When ScPd2Au7 (Cmmm) is calculated with r²SCAN, the enthalpy of formation is -0.36 eV per atom.
When AgBe2AlTe4 (I-4) is calculated with HSE06, the volume is 26.2 Å^3/atom.
When AuGa2 (Fm-3m) is calculated with PBE, the total magnetic moment per atom is 0.00 μ_B/atom.
We ran r²SCAN+rVV10 on ordered K0.5Na0.5AuSe (P2_1/m) and found that its enthalpy of formation is -0.73 eV per atom.
When NaTl3Te4 (I422) is calculated with HSEsol, the volume is 31.4 Å^3/atom.
When CaCr3O4 (Pm-3n) is calculated with r²SCAN+U, the total magnetic moment per atom is 0.00 μ_B/atom.
When AgAuCl4 (I4/m) is calculated with rev-vdW-DF2, the density is 5.14 g cm⁻³.
When MgBeH4 (P3121) is calculated with the learned potential PET-MAD, at its own relaxed structure and not DFT's, the equilibrium volume V0 from a machine-learned potential is 9.17 Å^3/atom, the MLIP formation energy is -0.143 eV per atom and the energy above competing phases from a machine-learned potential is 38 meV atom⁻¹.
When BiPoF (P-3m1) is calculated with r²SCAN+rVV10, the density is 9.09 g cm⁻³, the formation energy ΔEcp relative to the most competing phases is 133 meV atom⁻¹ and the atomisation energy per atom is 3.10 eV per atom.
When Sn2P2S6 (C2/m) is calculated with r²SCAN+rVV10, the total magnetic moment per atom is 0.00 μ_B/atom.
When AcRuO3 (Pm-3m) is calculated with r²SCAN (remark: the magnetic order is undecided), the total magnetic moment per atom is 0.00 μ_B/atom.
When scheelite-type RbReO4 is calculated with DD-r²SCANH with spin-orbit coupling, the computed band gap Eg is 7.76 eV.